Within optB86b-vdW on r2SCAN geometries, a Sb$_\text{V}$ center in hexagonal vanadium aluminum carbide [#194] (remark: not checked against measurements) is found to have a solution energy (against bulk Sb and bulk V) of 5.18 eV.

Within RPBE on rescaled r2SCAN geometries, N trapped at a vacancy of Si in CoSi [P213] (N next to 3 Co, including the vacancy's formation, N taken from NH3 with release of H2, removed Si referred to the pure element) (remark: not checked against measurements) is found to have a solution energy (without zero-point energy) of 4.79 eV and a solution energy (with zero-point energy from r2SCAN) of 4.38 eV.

Within RPBE on r2SCAN geometries, interstitial Ag in Nb4N3 [I4/mmm] (remark: not checked against measurements) is found to have a solution energy (against bulk Ag) of 5.78 eV.

Interstitial S in ZrN [Fm-3m] (most stable site, S takes a site of N and pushes that atom out, S next to 6 Zr, host N displaced off the lattice sites, S taken from S2 gas) was studied in PBEsol on rescaled r2SCAN geometries (remark: not checked against measurements; the lowest interstitial has a host atom off its site, which may take a high barrier to reach; in the undisturbed crystal it would dissolve less, bind to vacancies much more strongly and perhaps move faster; the small cell strains the interstitial, raising its energy), where its solution energy (without zero-point energy) equals 4.60 eV and its solution energy (with zero-point energy from r2SCAN) equals 4.66 eV.

A Sb$_\text{Si}$ center in orthorhombic iridium monosilicide [#62] (chemical potentials bounded by the elemental phases or spontaneous vacancy formation, competing compounds not considered) was studied in optB86b-vdW on r2SCAN geometries (remark: not checked against measurements), where its solution energy (Ir-rich, Sb from bulk Sb) equals 0.09 eV and its solution energy (Si-rich, Sb from bulk Sb) equals 1.38 eV.

Within optB86b-vdW on r2SCAN geometries, an In$_\text{C}$ center in cubic niobium carbide [#225] (remark: not checked against measurements) is found to have a solution energy (against bulk In and diamond) of 6.81 eV.

Within PBEsol on r2SCAN geometries, a Sc$_\text{Ta}$ center in hexagonal tantalum nitride [#187] (chemical potentials bounded by the elemental phases or spontaneous vacancy formation, competing compounds not considered) (remark: not checked against measurements) is found to have a solution energy (Ta-rich, Sc from bulk Sc) of -0.09 eV and a solution energy (N-rich, Sc from bulk Sc) of -2.76 eV.

Hf on Si's site in CoSi2 [Fm-3m] was studied in RPBE on r2SCAN geometries (remark: not checked against measurements), where its solution energy (against bulk Hf and bulk Si) equals 0.56 eV.

Within optB86b-vdW on r2SCAN geometries, Fe on N's site in VN [P-6m2] (rich limits set by the pure elements or spontaneous vacancies, ignoring other compounds) (remark: not checked against measurements) is found to have a solution energy (V-rich, Fe from bulk Fe) of 5.07 eV and a solution energy (N-rich, Fe from bulk Fe) of 7.81 eV.

Within r²SCAN, O bound to the Ru vacancy in cubic RuTi [#221] (O uptake from H$_2$O with H$_2$ evolution, at a site bordered by 1 Ru and 4 Ti, counting the cost of creating the vacancy by moving one Ru to its elemental phase) (remark: not checked against measurements) is found to have a solution energy (without zero-point energy) of 1.25 eV and a solution energy (with zero-point energy) of 1.03 eV.

A Nb$_\text{W}$ center in tetragonal tungsten disilicide [#139] was studied in r²SCAN (remark: not checked against measurements; may not be converged with the cell's size), where its solution energy (against bulk Nb and bulk W) equals -0.48 eV.

Within RPBE on rescaled r2SCAN geometries, an O$_\text{i}$ center in tetragonal Ti$_2$CN [#141] (most stable site, O takes a site of N and pushes that atom out, O next to 6 Ti and 1 C, one N atom moved from its own site to a site of C, host C displaced off the lattice sites, O taken from O2 gas) (remark: not checked against measurements; the lowest interstitial has a host atom off its site, which may take a high barrier to reach; in the undisturbed crystal it would dissolve less, bind to vacancies much more strongly and perhaps move faster) is found to have a solution energy (without zero-point energy) of 0.86 eV and a solution energy (with zero-point energy from r2SCAN) of 0.89 eV.